SevenNet-l3i5 (machine-learned potential) gives the Ba$_{3}$In$_{2}$O$_{6}$ (101) surface (space group I4/mmm, #139) (12.4 Å slab) a surface formation energy of 0.58 J/m^2.

PET-MAD-S 1.6+D3(BJ) (machine-learned potential) gives the YScInN$_{3}$ (110) surface (space group I4mm, #107) (9.5 Å slab) a surface formation energy of 1.30 J/m^2.

MEAM (force field) gives the NiAl$_{3}$ (11$\bar{2}$0) surface (space group R$\bar{3}$m, #166) (7.2 Å slab) a surface formation energy of 1.15 J/m^2.

rSCAN gives the ScVSi$_{2}$ (100) surface (space group Pmn2$_{1}$, #31) (7.2 Å slab) (remark: doubtful: it includes the strain energy of another functional's geometry) a surface formation energy of 1.79 J/m^2.

DFT-PBEsol gives the TiNbO$_{4}$ (100) surface (space group I$\bar{4}$m2, #119) (3.9 Å slab) a surface formation energy of 0.61 J/m^2.

DFT-r2SCAN gives the AgCuSn (100) surface (space group I4/mmm, #139) (4.1 Å slab) (remark: doubtful: it includes the strain energy of another functional's geometry) a surface formation energy of 0.80 J/m^2.

DFT-r2SCAN gives the Zn$_{2}$CdS$_{3}$ (100) surface (space group Cmc2$_{1}$, #36) (17.8 Å slab) a surface formation energy of 0.47 J/m^2.

WC predicts that the (110) surface of TaNbC2 (space group P4/mmm) (4.4 Å film) (remark: doubtful: it includes the strain energy of another functional's geometry) has a surface formation energy of 1.92 J/m^2.

DFT (LDA) predicts that the ordered Mg$_{0.5}$Zn$_{0.5}$O (11$\bar{2}$0) surface (space group R3m, #160) (6.5 Å slab) (remark: doubtful: it includes the strain energy of another functional's geometry) has a surface formation energy of 1.35 J/m^2.

SevenNet-l3i5 (machine-learned potential) gives the ordered PbS$_{0.2}$Se$_{0.8}$ (010) surface (space group Immm, #71) (6.2 Å slab) a surface formation energy of 0.10 J/m^2.

DFT (LDA) gives the Ti$_{6}$C$_{5}$N (010) surface (space group C2/m, #12) (4.5 Å slab) a surface formation energy of 4.33 J/m^2.

PBE+D3 gives the (11-20) surface of CdZnSeTe (space group R3m) (6.4 Å film) a surface formation energy of 0.48 J/m^2.

PET-MAD-S 1.6 (machine-learned potential) gives the ordered Hf$_{0.5}$Ti$_{0.5}$Si (010) surface (space group P2$_{1}$/m, #11) (7.4 Å slab) a surface formation energy of 2.03 J/m^2.

DFT-PBEsol gives the PdNiSi$_{2}$ (010) surface (space group Pmc2$_{1}$, #26) (17.8 Å slab) (remark: doubtful: it includes the strain energy of another functional's geometry) a surface formation energy of 2.12 J/m^2.

PBE+D3 predicts that the Mg$_{2}$SnSiN$_{4}$ (100) surface (space group I$\bar{4}$, #82) (7.1 Å slab) (remark: doubtful: it includes the strain energy of another functional's geometry) has a surface formation energy of 3.08 J/m^2.

PET-OMAD-S (machine-learned potential) predicts that the (11-20) surface of GaAlP2 (space group R3m) (7.8 Å film) has a surface formation energy of 0.94 J/m^2.

rigid-ion Morse (force field) gives the ilmenite-type MgGeO$_{3}$ (0001) surface (4.6 Å slab) a surface formation energy of 1.19 J/m^2.

DFT-PBE predicts that the CoNi$_{4}$Al$_{5}$ (110) surface (space group P4/m, #83) (13.7 Å slab) has a surface formation energy of 2.07 J/m^2.

DFT-PBEsol predicts that the CsKPtCl$_{3}$Br$_{3}$ (11$\bar{2}$0) surface (space group R3m, #160) (11.2 Å slab) (remark: doubtful: it includes the strain energy of another functional's geometry) has a surface formation energy of 0.12 J/m^2.

DFT-r2SCAN predicts that the Au$_{5}$CuSn$_{6}$ (100) surface (space group C2/m, #12) (6.6 Å slab) (remark: doubtful: it includes the strain energy of another functional's geometry) has a surface formation energy of 0.66 J/m^2.

LAK gives the 2H-AlP (10$\bar{1}$0) surface (13.5 Å slab) (remark: doubtful: it includes the strain energy of another functional's geometry) a surface formation energy of 0.97 J/m^2.

PET-MAD-S 1.6 (machine-learned potential) gives the (100) surface of Mg3SSeTe (space group Imm2) (6.4 Å film) a surface formation energy of 0.53 J/m^2.

DFT (LDA) predicts that the AuGaTe$_{2}$ (11$\bar{2}$0) surface (space group P3m1, #156) (8.8 Å slab) has a surface formation energy of 0.18 J/m^2.

CHGNet 0.3.0+D3(BJ) (machine-learned potential) predicts that the (10-10) surface of HgS (space group P63mc) (10.8 Å film) has a surface formation energy of 0.34 J/m^2.

PET-OMat-S (machine-learned potential) gives the alpha-NaFeO2-type KBiS$_{2}$ (10$\bar{1}$0) surface (6.0 Å slab) a surface formation energy of 0.65 J/m^2.

DFT-PBE predicts that the MoFe (010) surface (space group Cmme, #67) (8.3 Å slab) (remark: doubtful: it includes the strain energy of another functional's geometry) has a surface formation energy of 2.41 J/m^2.

Tersoff (force field) gives the Si$_{2}$C$_{3}$ (001) surface (space group C2/m, #12) (8.4 Å slab) a surface formation energy of 2.18 J/m^2.

MEAM (force field) gives the CoNiAl$_{2}$ (100) surface (space group Pmma, #51) (4.0 Å slab) a surface formation energy of 1.49 J/m^2.

DFT-PBEsol predicts that the TaNb$_{2}$C$_{3}$ (10$\bar{1}$0) surface (space group P$\bar{3}$m1, #164) (5.4 Å slab) has a surface formation energy of 3.52 J/m^2.

PBEsol+D3(BJ) predicts that the ZB InP (110) surface (4.2 Å slab) (remark: doubtful: it includes the strain energy of another functional's geometry) has a surface formation energy of 0.79 J/m^2. As measured, it has a surface energy of 0.86 J/m² ((110) face, fracture surface energy).

DFT (LDA) gives the D019 Mg$_{3}$Sn (0001) surface (10.3 Å slab) a surface formation energy of 0.56 J/m^2.

MACE-MPA-0 (machine-learned potential) gives the (110) surface of V2MnCo (space group P4/mmm) (6.1 Å film) a surface formation energy of 2.26 J/m^2.